Relaxed structures from a DFT study of an Al vacancy near the interface of pseudomorphic Al0.5Ga0.5N on GaN(0001)

They can include metastable forms and reference structures, such as a clean host or a free molecule. Learned potentials proposed many of the starting structures, and made any amorphous part.

A periodic cell (Al39Ga120N160, charge -2, net moment 1 μB), relaxed in r2SCAN:
319
Lattice="12.7344 0 0 0 11.0283 0 0 0 25.6158" pbc="T T T"
N 0.003 1.838 0.721
N 3.182 1.836 0.671
N 6.369 1.838 0.719
N 9.549 1.836 0.68
N 1.591 4.593 0.674
N 4.777 4.595 0.718
N 7.958 4.594 0.679
N 11.144 4.596 0.726
N 3.186 7.352 0.724
N 6.366 7.35 0.678
N 9.553 7.353 0.725
N 12.732 7.35 0.68
N 1.594 10.11 0.72
N 4.774 10.108 0.674
N 7.961 10.109 0.724
N 11.141 10.107 0.681
Ga 1.598 0.922 1.342
Ga 4.77 0.916 1.329
Ga 7.963 0.922 1.345
Ga 11.139 0.916 1.333
Ga 0.007 3.678 1.344
Ga 3.179 3.671 1.329
Ga 6.371 3.678 1.342
Ga 9.546 3.672 1.335
Ga 1.587 6.428 1.332
Ga 4.781 6.434 1.343
Ga 7.954 6.429 1.335
Ga 11.148 6.436 1.348
Ga 3.189 9.194 1.342
Ga 6.361 9.187 1.332
Ga 9.556 9.193 1.348
Ga 12.731 9.187 1.333
N 1.595 0.92 3.296
N 4.775 0.918 3.288
N 7.962 0.92 3.298
N 11.142 0.918 3.292
N 0.003 3.677 3.298
N 3.183 3.674 3.288
N 6.371 3.677 3.296
N 9.55 3.675 3.292
N 1.591 6.432 3.29
N 4.779 6.434 3.296
N 7.959 6.432 3.292
N 11.145 6.435 3.301
N 0 9.189 3.292
N 3.187 9.192 3.296
N 6.367 9.189 3.29
N 9.554 9.191 3.301
Ga 0.002 1.837 3.932
Ga 3.186 1.838 3.933
Ga 6.367 1.837 3.93
Ga 9.553 1.838 3.936
Ga 1.595 4.595 3.934
Ga 4.776 4.594 3.93
Ga 7.961 4.596 3.935
Ga 11.143 4.595 3.933
Ga 0.003 7.353 3.937
Ga 3.185 7.351 3.929
Ga 6.369 7.352 3.935
Ga 9.551 7.352 3.936
Ga 1.593 10.109 3.932
Ga 4.778 10.11 3.934
Ga 7.959 10.109 3.933
Ga 11.145 10.11 3.937
N 0.003 1.837 5.885
N 3.187 1.838 5.883
N 6.37 1.837 5.882
N 9.554 1.839 5.887
N 1.595 4.596 5.884
N 4.777 4.596 5.881
N 7.963 4.596 5.886
N 11.144 4.596 5.885
N 0.002 7.353 5.888
N 3.186 7.352 5.88
N 6.37 7.352 5.886
N 9.553 7.353 5.889
N 1.594 10.11 5.885
N 4.779 10.109 5.884
N 7.962 10.109 5.885
N 11.145 10.11 5.889
Ga 1.597 0.92 6.532
Ga 4.778 0.92 6.53
Ga 7.961 0.919 6.53
Ga 11.146 0.92 6.531
Ga 0.002 3.677 6.528
Ga 3.187 3.676 6.53
Ga 6.369 3.676 6.527
Ga 9.553 3.677 6.532
Ga 1.596 6.434 6.53
Ga 4.777 6.433 6.529
Ga 7.961 6.434 6.533
Ga 11.145 6.434 6.533
Ga 0.003 9.191 6.532
Ga 3.186 9.188 6.528
Ga 6.37 9.19 6.531
Ga 9.552 9.191 6.535
N 1.598 0.921 8.481
N 4.78 0.919 8.472
N 7.964 0.918 8.477
N 11.146 0.92 8.479
N 0 3.678 8.473
N 3.188 3.677 8.472
N 6.372 3.678 8.47
N 9.554 3.677 8.479
N 1.595 6.436 8.474
N 4.778 6.436 8.476
N 7.963 6.434 8.48
N 11.145 6.435 8.484
N 0.002 9.192 8.479
N 3.186 9.186 8.473
N 6.373 9.19 8.475
N 9.554 9.192 8.486
Ga 0.004 1.841 9.123
Ga 3.197 1.844 9.138
Ga 6.369 1.84 9.128
Ga 9.554 1.839 9.128
Ga 1.597 4.596 9.125
Ga 4.779 4.595 9.128
Ga 7.96 4.595 9.127
Ga 11.146 4.595 9.129
Ga 3.187 7.35 9.134
Ga 0.007 7.354 9.129
Ga 6.369 7.354 9.129
Ga 9.551 7.353 9.131
Ga 1.598 10.108 9.124
Ga 4.779 10.11 9.126
Ga 7.957 10.111 9.134
Ga 11.148 10.113 9.13
N 0.003 1.843 11.068
N 3.202 1.846 11.075
N 6.377 1.845 11.058
N 9.56 1.841 11.073
N 1.586 4.599 11.052
N 4.787 4.595 11.058
N 7.968 4.599 11.072
N 11.142 4.598 11.08
N 3.184 7.343 11.081
N 0.005 7.359 11.073
N 6.374 7.353 11.071
N 9.552 7.356 11.082
N 1.598 10.105 11.069
N 4.778 10.098 11.053
N 7.958 10.112 11.082
N 11.151 10.116 11.078
Ga 1.627 0.935 11.692
Ga 7.953 0.929 11.728
Ga 11.152 0.928 11.731
Ga 0.015 3.682 11.714
Ga 6.364 3.673 11.717
Ga 9.551 3.676 11.726
Ga 1.595 6.421 11.739
Ga 4.782 6.42 11.729
Ga 7.956 6.432 11.726
Ga 11.149 6.439 11.715
Ga 0.01 9.195 11.731
Ga 3.197 9.19 11.716
Ga 6.358 9.193 11.739
Ga 9.553 9.199 11.719
Ga 4.783 0.916 11.782
Ga 3.188 3.68 11.784
N 1.384 0.797 13.584
N 4.952 0.762 13.623
N 3.137 3.898 13.624
N 8.034 0.945 13.667
N 11.112 0.914 13.693
N 0.025 3.713 13.664
N 6.409 3.695 13.661
N 9.527 3.663 13.69
N 7.945 6.403 13.69
N 1.529 6.46 13.694
N 4.837 6.473 13.668
N 11.169 6.458 13.666
N 6.374 9.128 13.694
N 3.227 9.194 13.665
N 9.591 9.213 13.668
N 12.693 9.173 13.693
Ga 6.334 1.823 14.27
Al 9.556 1.845 14.275
Ga 12.728 1.882 14.314
Al 1.61 4.614 14.266
Ga 4.747 4.568 14.27
Al 7.954 4.584 14.27
Ga 11.145 4.604 14.284
Ga 3.195 7.334 14.273
Al 6.384 7.338 14.276
Ga 9.55 7.358 14.282
Al 12.723 7.364 14.277
Ga 1.623 10.073 14.31
Al 4.803 10.109 14.265
Ga 7.954 10.124 14.273
Al 11.148 10.123 14.272
N 9.52 1.822 16.174
N 6.405 1.856 16.243
N 1.544 4.59 16.172
N 4.812 4.615 16.244
N 7.929 4.573 16.17
N 11.169 4.614 16.248
N 6.343 7.326 16.177
N 12.691 7.337 16.176
N 3.214 7.365 16.244
N 9.58 7.37 16.246
N 4.75 10.068 16.171
N 7.991 10.127 16.242
N 11.108 10.094 16.172
N 0.018 1.86 16.26
N 1.618 10.112 16.258
N 3.13 1.805 16.446
Al 1.603 0.923 16.821
Ga 4.74 0.924 16.756
Al 7.954 0.925 16.796
Ga 11.132 0.919 16.813
Ga 3.173 3.64 16.757
Al 0.012 3.683 16.81
Al 6.36 3.67 16.794
Ga 9.541 3.671 16.808
Ga 1.585 6.426 16.803
Al 4.78 6.424 16.796
Ga 7.95 6.422 16.808
Al 11.145 6.436 16.806
Al 3.196 9.191 16.805
Ga 6.358 9.184 16.803
Al 9.552 9.196 16.8
Ga 12.725 9.185 16.813
N 1.573 0.907 18.74
N 7.997 0.936 18.701
N 0.03 3.695 18.711
N 6.402 3.695 18.702
N 11.172 6.449 18.706
N 4.812 6.457 18.701
N 3.216 9.207 18.708
N 9.584 9.207 18.702
N 4.772 0.878 18.784
N 11.097 0.897 18.779
N 3.147 3.692 18.785
N 9.517 3.655 18.776
N 1.553 6.421 18.775
N 7.929 6.41 18.775
N 6.341 9.163 18.774
N 12.69 9.162 18.779
Al 3.175 1.832 19.227
Ga 6.367 1.834 19.323
Al 9.539 1.832 19.333
Ga 12.729 1.837 19.344
Al 1.592 4.595 19.331
Ga 4.774 4.597 19.323
Al 7.949 4.587 19.331
Ga 11.148 4.595 19.335
Al 6.362 7.346 19.33
Al 12.726 7.346 19.334
Ga 3.191 7.354 19.328
Ga 9.555 7.355 19.332
Ga 1.59 10.102 19.342
Al 4.776 10.107 19.329
Ga 7.962 10.114 19.328
Al 11.134 10.105 19.335
N 3.144 1.814 21.187
N 9.512 1.816 21.233
N 1.547 4.576 21.234
N 7.923 4.573 21.231
N 6.332 7.328 21.23
N 12.694 7.329 21.234
N 4.739 10.078 21.233
N 11.104 10.087 21.234
N 0.02 1.858 21.313
N 6.401 1.856 21.302
N 4.81 4.613 21.302
N 11.169 4.613 21.305
N 3.214 7.365 21.302
N 9.58 7.37 21.303
N 1.62 10.115 21.312
N 7.99 10.126 21.301
Al 1.601 0.923 21.839
Ga 4.755 0.917 21.831
Ga 3.174 3.658 21.831
Al 7.958 0.921 21.861
Ga 11.13 0.913 21.864
Al 0.001 3.679 21.864
Al 6.369 3.676 21.858
Ga 9.539 3.669 21.861
Ga 1.582 6.425 21.859
Al 4.778 6.43 21.86
Ga 7.948 6.426 21.859
Al 11.144 6.434 21.864
Al 3.188 9.187 21.862
Ga 6.356 9.183 21.857
Al 9.552 9.192 21.863
Ga 12.723 9.182 21.863
N 1.629 0.94 23.749
N 4.739 0.898 23.811
N 7.995 0.938 23.762
N 11.106 0.897 23.828
N 0.033 3.697 23.764
N 3.148 3.653 23.811
N 6.404 3.696 23.76
N 9.515 3.654 23.826
N 1.556 6.413 23.826
N 7.924 6.412 23.825
N 4.811 6.453 23.761
N 11.177 6.453 23.764
N 3.22 9.208 23.762
N 6.334 9.168 23.824
N 9.586 9.209 23.763
N 12.697 9.168 23.828
Ga 0.007 1.838 24.379
Al 3.181 1.836 24.383
Ga 6.367 1.838 24.377
Al 9.547 1.835 24.395
Al 1.591 4.591 24.387
Ga 4.777 4.594 24.376
Al 7.955 4.592 24.394
Ga 11.146 4.596 24.387
Al 6.364 7.349 24.393
Al 12.732 7.349 24.395
Ga 3.188 7.353 24.384
Ga 9.554 7.354 24.387
Ga 1.597 10.114 24.378
Al 4.772 10.109 24.386
Ga 7.962 10.111 24.385
Al 11.139 10.106 24.396

A periodic cell (Al39Ga120N160, charge -2, net moment 1 μB), relaxed in r2SCAN:
319
Lattice="12.7344 0 0 0 11.0283 0 0 0 25.6158" pbc="T T T"
N 0 1.838 0.718
N 3.18 1.836 0.671
N 6.366 1.838 0.718
N 9.547 1.836 0.675
N 1.588 4.593 0.672
N 4.775 4.595 0.717
N 7.955 4.593 0.675
N 11.142 4.595 0.721
N 3.183 7.352 0.719
N 6.363 7.35 0.674
N 9.55 7.352 0.722
N 12.73 7.35 0.675
N 1.591 10.109 0.718
N 4.771 10.107 0.672
N 7.958 10.109 0.721
N 11.139 10.107 0.675
Ga 1.595 0.921 1.344
Ga 4.767 0.915 1.332
Ga 7.961 0.921 1.346
Ga 11.136 0.915 1.334
Ga 0.004 3.678 1.345
Ga 3.176 3.671 1.332
Ga 6.369 3.678 1.345
Ga 9.543 3.672 1.334
Ga 1.585 6.428 1.333
Ga 4.778 6.435 1.345
Ga 7.951 6.429 1.334
Ga 11.146 6.435 1.347
Ga 3.187 9.193 1.345
Ga 6.359 9.186 1.333
Ga 9.554 9.192 1.347
Ga 12.728 9.186 1.334
N 1.592 0.919 3.295
N 4.771 0.917 3.288
N 7.959 0.919 3.297
N 11.139 0.917 3.29
N 0 3.676 3.297
N 3.18 3.674 3.287
N 6.367 3.676 3.296
N 9.547 3.674 3.29
N 1.588 6.431 3.289
N 4.775 6.433 3.296
N 7.955 6.432 3.291
N 11.143 6.434 3.298
N 3.184 9.191 3.296
N 6.363 9.188 3.289
N 9.551 9.191 3.298
N 12.731 9.188 3.29
Ga 3.183 1.838 3.937
Ga 6.364 1.836 3.935
Ga 9.55 1.838 3.938
Ga 12.733 1.836 3.935
Ga 1.592 4.594 3.938
Ga 4.772 4.594 3.934
Ga 7.958 4.595 3.938
Ga 11.14 4.594 3.935
Ga 0 7.352 3.939
Ga 3.181 7.351 3.934
Ga 6.366 7.352 3.938
Ga 9.548 7.351 3.936
Ga 1.59 10.109 3.935
Ga 4.774 10.109 3.938
Ga 7.956 10.108 3.935
Ga 11.142 10.109 3.939
N 0 1.836 5.885
N 3.183 1.837 5.884
N 6.365 1.836 5.884
N 9.55 1.838 5.888
N 1.591 4.594 5.886
N 4.773 4.594 5.883
N 7.959 4.595 5.886
N 11.141 4.595 5.885
N -0.001 7.352 5.888
N 3.182 7.351 5.883
N 6.366 7.352 5.887
N 9.549 7.352 5.888
N 1.59 10.109 5.885
N 4.774 10.109 5.886
N 7.958 10.108 5.886
N 11.142 10.109 5.888
Ga 1.593 0.919 6.539
Ga 4.772 0.919 6.538
Ga 7.956 0.919 6.535
Ga 11.143 0.919 6.536
Ga -0.001 3.675 6.534
Ga 3.183 3.673 6.538
Ga 6.364 3.675 6.533
Ga 9.55 3.676 6.534
Ga 1.592 6.432 6.535
Ga 4.772 6.432 6.535
Ga 7.957 6.433 6.534
Ga 11.142 6.433 6.535
Ga 0.001 9.191 6.537
Ga 3.182 9.189 6.536
Ga 6.365 9.191 6.535
Ga 9.549 9.191 6.537
N 1.594 0.92 8.482
N 4.772 0.919 8.478
N 7.958 0.918 8.48
N 11.143 0.919 8.48
N 3.183 3.673 8.478
N 6.367 3.676 8.475
N 9.55 3.676 8.479
N 12.732 3.675 8.477
N 1.591 6.433 8.478
N 4.773 6.433 8.48
N 7.958 6.433 8.48
N 11.141 6.433 8.483
N -0.001 9.191 8.481
N 3.181 9.187 8.479
N 6.367 9.19 8.478
N 9.549 9.191 8.486
Ga 0.004 1.837 9.14
Ga 6.361 1.837 9.137
Ga 9.551 1.837 9.13
Ga 1.594 4.592 9.134
Ga 4.771 4.591 9.137
Ga 7.956 4.593 9.128
Ga 11.144 4.592 9.132
Ga 0.004 7.354 9.132
Ga 3.181 7.35 9.137
Ga 6.364 7.353 9.131
Ga 9.548 7.352 9.131
Ga 1.593 10.112 9.141
Ga 4.772 10.112 9.136
Ga 7.953 10.111 9.136
Ga 11.146 10.112 9.133
Ga 3.185 1.839 9.159
N -0.001 1.84 11.075
N 3.189 1.841 11.089
N 6.367 1.842 11.068
N 9.554 1.839 11.072
N 1.586 4.595 11.063
N 4.779 4.592 11.068
N 7.964 4.598 11.073
N 11.137 4.596 11.08
N 3.179 7.342 11.084
N 0 7.355 11.074
N 6.37 7.353 11.072
N 9.547 7.355 11.082
N 1.593 10.105 11.076
N 4.773 10.103 11.065
N 7.953 10.11 11.083
N 11.145 10.114 11.078
Ga 7.949 0.928 11.726
Ga 11.151 0.926 11.738
Ga 0.009 3.674 11.717
Ga 6.36 3.672 11.716
Ga 9.548 3.673 11.723
Ga 1.588 6.418 11.737
Ga 4.776 6.421 11.727
Ga 7.953 6.432 11.724
Ga 11.146 6.436 11.714
Ga 0.007 9.196 11.739
Ga 3.186 9.192 11.72
Ga 6.353 9.194 11.737
Ga 9.551 9.199 11.718
Ga 1.615 0.93 11.789
Ga 4.763 0.922 11.803
Ga 3.182 3.663 11.802
N 1.448 0.833 13.649
N 4.949 0.773 13.652
N 8.026 0.946 13.667
N 11.08 0.909 13.694
N 0.02 3.704 13.667
N 6.41 3.7 13.664
N 9.519 3.661 13.689
N 3.147 3.9 13.651
N 7.94 6.404 13.689
N 11.159 6.445 13.666
N 1.523 6.452 13.695
N 4.835 6.481 13.669
N 6.367 9.132 13.694
N 12.671 9.147 13.693
N 3.217 9.193 13.669
N 9.579 9.209 13.668
Ga 0.019 1.834 14.272
Ga 6.346 1.826 14.259
Al 9.552 1.841 14.267
Al 1.601 4.606 14.256
Ga 4.756 4.586 14.259
Al 7.956 4.587 14.264
Ga 11.144 4.591 14.275
Ga 3.184 7.339 14.263
Al 6.382 7.343 14.269
Ga 9.549 7.356 14.274
Al 12.713 7.358 14.268
Ga 1.595 10.118 14.269
Al 4.79 10.107 14.255
Ga 7.95 10.125 14.265
Al 11.143 10.121 14.259
N 9.514 1.824 16.173
N 6.409 1.86 16.244
N 1.539 4.587 16.171
N 4.816 4.62 16.244
N 7.927 4.575 16.169
N 11.164 4.613 16.246
N 6.342 7.327 16.174
N 12.686 7.329 16.174
N 3.21 7.361 16.241
N 9.577 7.37 16.244
N 1.611 10.102 16.249
N 4.746 10.065 16.17
N 7.987 10.128 16.241
N 11.103 10.092 16.167
N 0.007 1.859 16.251
N 3.143 1.813 16.421
Ga 4.791 0.897 16.747
Ga 3.174 3.699 16.746
Al 1.554 0.895 16.768
Al 7.96 0.924 16.791
Ga 11.126 0.917 16.797
Al 0 3.677 16.794
Al 6.366 3.675 16.79
Ga 9.54 3.671 16.801
Ga 1.577 6.431 16.793
Al 4.78 6.433 16.789
Ga 7.951 6.423 16.802
Al 11.139 6.432 16.799
Al 3.184 9.186 16.789
Ga 6.361 9.18 16.795
Al 9.55 9.195 16.792
Ga 12.718 9.18 16.795
N 1.605 0.927 18.695
N 7.993 0.936 18.698
N 0.028 3.696 18.7
N 6.402 3.696 18.698
N 4.809 6.455 18.697
N 11.171 6.45 18.701
N 3.215 9.206 18.697
N 9.582 9.208 18.697
N 4.75 0.891 18.759
N 11.101 0.897 18.771
N 3.147 3.668 18.759
N 9.515 3.656 18.772
N 1.553 6.417 18.769
N 7.926 6.411 18.772
N 6.337 9.167 18.769
N 12.692 9.167 18.77
Ga 0 1.84 19.32
Al 3.175 1.833 19.284
Ga 6.368 1.838 19.315
Al 9.542 1.833 19.327
Al 1.585 4.592 19.317
Ga 4.777 4.597 19.314
Al 7.95 4.589 19.327
Ga 11.146 4.596 19.327
Al 6.36 7.347 19.325
Al 12.725 7.348 19.326
Ga 3.187 7.354 19.321
Ga 9.554 7.355 19.327
Ga 1.593 10.107 19.318
Al 4.769 10.104 19.316
Ga 7.962 10.112 19.323
Al 11.133 10.105 19.326
N 3.144 1.815 21.202
N 9.511 1.816 21.226
N 1.552 4.573 21.221
N 7.921 4.573 21.227
N 6.329 7.329 21.225
N 12.694 7.329 21.226
N 4.737 10.085 21.22
N 11.102 10.087 21.226
N 0.026 1.855 21.294
N 6.396 1.855 21.292
N 4.804 4.611 21.291
N 11.169 4.612 21.298
N 3.212 7.367 21.294
N 9.579 7.369 21.297
N 1.619 10.123 21.293
N 7.988 10.126 21.296
Al 1.595 0.92 21.846
Ga 4.76 0.914 21.842
Ga 3.172 3.665 21.842
Al 7.958 0.92 21.856
Ga 11.131 0.913 21.854
Al 0.001 3.677 21.855
Al 6.367 3.676 21.853
Ga 9.539 3.669 21.856
Ga 1.581 6.425 21.852
Al 4.776 6.432 21.854
Ga 7.947 6.426 21.856
Al 11.143 6.434 21.859
Al 3.185 9.19 21.853
Ga 6.354 9.184 21.852
Al 9.551 9.192 21.859
Ga 12.723 9.184 21.854
N 1.626 0.939 23.749
N 4.737 0.898 23.812
N 7.992 0.938 23.756
N 11.105 0.897 23.819
N 0.033 3.696 23.755
N 3.146 3.653 23.812
N 6.4 3.695 23.754
N 9.514 3.655 23.821
N 1.554 6.412 23.818
N 7.922 6.412 23.82
N 4.809 6.452 23.754
N 11.176 6.453 23.758
N 3.217 9.21 23.753
N 6.33 9.169 23.818
N 9.584 9.21 23.758
N 12.697 9.169 23.819
Ga 0.004 1.839 24.38
Al 3.179 1.835 24.386
Ga 6.367 1.839 24.38
Al 9.545 1.835 24.392
Al 1.588 4.591 24.388
Ga 4.776 4.595 24.379
Al 7.953 4.592 24.391
Ga 11.145 4.596 24.384
Al 6.361 7.349 24.391
Al 12.73 7.349 24.391
Ga 3.186 7.354 24.381
Ga 9.553 7.354 24.385
Ga 1.595 10.112 24.379
Al 4.77 10.107 24.387
Ga 7.96 10.111 24.383
Al 11.138 10.106 24.392

A periodic cell (Al39Ga120N160, charge -1), relaxed in r2SCAN:
319
Lattice="12.7344 0 0 0 11.0283 0 0 0 25.6158" pbc="T T T"
N 0.002 1.84 0.722
N 3.182 1.838 0.675
N 6.368 1.84 0.722
N 9.549 1.838 0.679
N 1.59 4.595 0.676
N 4.777 4.597 0.721
N 7.957 4.595 0.679
N 11.144 4.597 0.725
N 3.185 7.354 0.723
N 6.365 7.352 0.678
N 9.552 7.354 0.725
N 12.732 7.352 0.679
N 1.593 10.112 0.721
N 4.774 10.11 0.676
N 7.961 10.111 0.725
N 11.14 10.109 0.679
Ga 1.597 0.923 1.345
Ga 4.769 0.917 1.333
Ga 7.963 0.923 1.346
Ga 11.138 0.917 1.334
Ga 0.006 3.68 1.346
Ga 3.178 3.674 1.333
Ga 6.372 3.68 1.345
Ga 9.545 3.674 1.335
Ga 1.586 6.431 1.334
Ga 4.78 6.437 1.346
Ga 7.953 6.431 1.335
Ga 11.148 6.438 1.348
Ga 3.189 9.195 1.345
Ga 6.361 9.188 1.334
Ga 9.556 9.194 1.348
Ga 12.729 9.189 1.334
N 1.594 0.922 3.298
N 4.773 0.92 3.291
N 7.961 0.922 3.3
N 11.141 0.92 3.292
N 0.002 3.679 3.299
N 3.182 3.677 3.29
N 6.369 3.679 3.299
N 9.549 3.677 3.292
N 1.589 6.434 3.291
N 4.777 6.436 3.299
N 7.957 6.434 3.293
N 11.144 6.437 3.301
N 3.185 9.194 3.298
N 6.365 9.191 3.292
N 9.553 9.193 3.301
N 12.732 9.191 3.292
Ga 0 1.839 3.931
Ga 3.185 1.84 3.934
Ga 6.366 1.839 3.931
Ga 9.552 1.84 3.935
Ga 1.593 4.597 3.934
Ga 4.774 4.596 3.931
Ga 7.96 4.598 3.934
Ga 11.142 4.597 3.931
Ga 0.001 7.355 3.935
Ga 3.183 7.354 3.93
Ga 6.368 7.355 3.935
Ga 9.55 7.354 3.933
Ga 1.591 10.111 3.931
Ga 4.776 10.112 3.935
Ga 7.958 10.111 3.932
Ga 11.144 10.112 3.936
N 0 1.84 5.885
N 3.184 1.841 5.886
N 6.367 1.84 5.885
N 9.551 1.841 5.888
N 1.593 4.598 5.887
N 4.775 4.598 5.885
N 7.96 4.599 5.887
N 11.141 4.599 5.885
N 0 7.356 5.888
N 3.183 7.355 5.883
N 6.368 7.355 5.888
N 9.55 7.356 5.888
N 1.591 10.112 5.886
N 4.776 10.112 5.887
N 7.959 10.111 5.886
N 11.143 10.112 5.889
Ga 1.593 0.922 6.528
Ga 4.775 0.922 6.528
Ga 7.959 0.921 6.527
Ga 11.143 0.922 6.527
Ga -0.001 3.679 6.524
Ga 3.184 3.678 6.527
Ga 6.367 3.679 6.524
Ga 9.551 3.679 6.527
Ga 1.593 6.437 6.526
Ga 4.774 6.436 6.526
Ga 7.959 6.436 6.528
Ga 11.142 6.436 6.528
Ga 0.001 9.194 6.528
Ga 3.183 9.192 6.526
Ga 6.367 9.193 6.528
Ga 9.55 9.194 6.53
N 1.594 0.923 8.481
N 4.775 0.923 8.477
N 7.96 0.921 8.479
N 11.143 0.922 8.477
N 3.184 3.678 8.476
N 6.369 3.68 8.473
N 9.551 3.68 8.478
N 12.731 3.68 8.473
N 1.592 6.439 8.476
N 4.774 6.438 8.478
N 7.959 6.437 8.479
N 11.142 6.437 8.482
N -0.001 9.195 8.479
N 3.183 9.191 8.477
N 6.368 9.194 8.478
N 9.55 9.195 8.484
Ga 0 1.843 9.12
Ga 3.187 1.842 9.13
Ga 6.365 1.842 9.12
Ga 9.552 1.842 9.12
Ga 1.591 4.599 9.116
Ga 4.776 4.597 9.118
Ga 7.959 4.598 9.119
Ga 11.142 4.598 9.122
Ga 0.002 7.357 9.121
Ga 3.182 7.354 9.126
Ga 6.366 7.356 9.121
Ga 9.549 7.356 9.123
Ga 1.593 10.112 9.123
Ga 4.775 10.113 9.12
Ga 7.956 10.113 9.126
Ga 11.145 10.115 9.123
N 3.189 1.846 11.081
N 6.369 1.845 11.063
N 9.554 1.844 11.069
N 12.73 1.847 11.065
N 1.584 4.601 11.054
N 4.782 4.597 11.059
N 7.963 4.602 11.07
N 11.138 4.6 11.076
N 3.18 7.349 11.079
N 0.001 7.36 11.07
N 6.369 7.356 11.069
N 9.548 7.358 11.078
N 1.593 10.108 11.069
N 4.774 10.108 11.061
N 7.954 10.113 11.08
N 11.146 10.118 11.074
Ga 1.602 0.931 11.732
Ga 7.955 0.929 11.712
Ga 11.147 0.928 11.724
Ga 0.005 3.681 11.707
Ga 3.182 3.68 11.745
Ga 6.366 3.679 11.706
Ga 9.549 3.678 11.718
Ga 1.588 6.428 11.725
Ga 4.777 6.429 11.714
Ga 7.955 6.436 11.718
Ga 11.145 6.44 11.708
Ga 0.004 9.197 11.727
Ga 3.186 9.194 11.712
Ga 6.357 9.195 11.725
Ga 9.552 9.2 11.711
Ga 4.771 0.925 11.753
N 1.415 0.83 13.605
N 4.978 0.771 13.624
N 3.147 3.922 13.608
N 8.022 0.942 13.66
N 11.088 0.909 13.685
N 0.019 3.707 13.66
N 6.409 3.7 13.658
N 9.52 3.665 13.685
N 1.533 6.447 13.687
N 7.937 6.411 13.685
N 4.825 6.474 13.661
N 11.165 6.453 13.661
N 6.356 9.146 13.687
N 3.216 9.202 13.663
N 9.582 9.211 13.663
N 12.682 9.16 13.687
Ga 6.368 1.845 14.282
Ga 0.002 1.858 14.29
Al 9.553 1.851 14.273
Al 1.581 4.613 14.267
Ga 4.773 4.588 14.275
Al 7.96 4.595 14.266
Ga 11.14 4.601 14.278
Ga 3.182 7.344 14.271
Al 6.38 7.343 14.272
Ga 9.551 7.358 14.277
Al 12.719 7.36 14.271
Ga 1.599 10.109 14.286
Al 4.784 10.09 14.275
Ga 7.956 10.118 14.272
Al 11.143 10.12 14.264
N 9.518 1.824 16.169
N 0.017 1.859 16.248
N 6.41 1.858 16.243
N 1.548 4.582 16.166
N 4.813 4.616 16.239
N 7.928 4.576 16.165
N 11.169 4.614 16.242
N 6.34 7.329 16.169
N 12.692 7.332 16.169
N 3.212 7.365 16.238
N 9.579 7.371 16.24
N 1.615 10.111 16.246
N 4.747 10.072 16.172
N 7.989 10.128 16.238
N 11.107 10.093 16.164
N 3.152 1.806 16.411
Al 1.585 0.912 16.792
Ga 4.772 0.91 16.776
Al 7.964 0.923 16.801
Ga 11.132 0.917 16.807
Al 0.005 3.679 16.804
Ga 3.177 3.665 16.767
Al 6.369 3.676 16.8
Ga 9.542 3.673 16.808
Ga 1.582 6.428 16.802
Al 4.779 6.432 16.797
Ga 7.952 6.426 16.807
Al 11.143 6.435 16.803
Al 3.187 9.19 16.801
Ga 6.362 9.182 16.805
Al 9.553 9.195 16.798
Ga 12.722 9.183 16.805
N 1.599 0.923 18.712
N 7.997 0.937 18.699
N 0.031 3.697 18.702
N 6.403 3.696 18.699
N 4.811 6.456 18.697
N 11.173 6.452 18.7
N 3.217 9.208 18.701
N 9.584 9.209 18.697
N 4.764 0.887 18.778
N 11.103 0.899 18.771
N 3.15 3.675 18.77
N 9.517 3.657 18.771
N 1.555 6.418 18.768
N 7.928 6.412 18.77
N 6.34 9.166 18.77
N 12.695 9.167 18.77
Ga 0 1.841 19.335
Al 3.178 1.832 19.278
Ga 6.375 1.839 19.33
Al 9.544 1.834 19.334
Al 1.587 4.595 19.328
Ga 4.78 4.599 19.327
Al 7.953 4.59 19.334
Ga 11.148 4.598 19.334
Al 6.363 7.347 19.332
Al 12.727 7.348 19.332
Ga 3.19 7.354 19.33
Ga 9.556 7.356 19.333
Ga 1.594 10.106 19.333
Al 4.774 10.103 19.33
Ga 7.966 10.113 19.332
Al 11.136 10.106 19.333
N 3.147 1.816 21.201
N 9.514 1.817 21.229
N 1.553 4.575 21.226
N 7.924 4.574 21.229
N 6.332 7.33 21.228
N 12.697 7.33 21.228
N 4.74 10.084 21.228
N 11.105 10.088 21.228
N 0.027 1.857 21.301
N 6.4 1.857 21.299
N 4.808 4.613 21.296
N 11.171 4.614 21.3
N 3.214 7.368 21.297
N 9.581 7.371 21.299
N 1.621 10.122 21.3
N 7.99 10.127 21.298
Ga 4.761 0.916 21.847
Ga 3.174 3.664 21.847
Al 1.599 0.923 21.85
Al 7.962 0.921 21.864
Ga 11.132 0.913 21.863
Al 0.003 3.679 21.863
Al 6.37 3.678 21.861
Ga 9.541 3.671 21.863
Ga 1.582 6.427 21.86
Al 4.779 6.434 21.862
Ga 7.949 6.428 21.862
Al 11.146 6.436 21.864
Al 3.187 9.19 21.862
Ga 6.358 9.184 21.861
Al 9.554 9.193 21.864
Ga 12.724 9.184 21.862
N 1.629 0.941 23.752
N 4.739 0.9 23.815
N 7.995 0.94 23.761
N 11.107 0.899 23.824
N 0.035 3.698 23.759
N 3.148 3.655 23.815
N 6.403 3.697 23.759
N 9.516 3.656 23.824
N 1.557 6.414 23.822
N 7.924 6.413 23.824
N 4.811 6.454 23.759
N 11.178 6.455 23.761
N 3.219 9.211 23.759
N 6.333 9.17 23.823
N 9.586 9.211 23.761
N 12.699 9.17 23.823
Ga 0.006 1.841 24.384
Al 3.181 1.837 24.39
Ga 6.37 1.841 24.383
Al 9.547 1.837 24.396
Al 1.59 4.593 24.392
Ga 4.778 4.597 24.383
Al 7.955 4.594 24.396
Ga 11.147 4.598 24.388
Ga 3.188 7.355 24.386
Al 6.364 7.351 24.395
Ga 9.555 7.355 24.389
Al 12.732 7.351 24.396
Ga 1.597 10.114 24.383
Al 4.772 10.109 24.392
Ga 7.963 10.112 24.388
Al 11.139 10.108 24.396
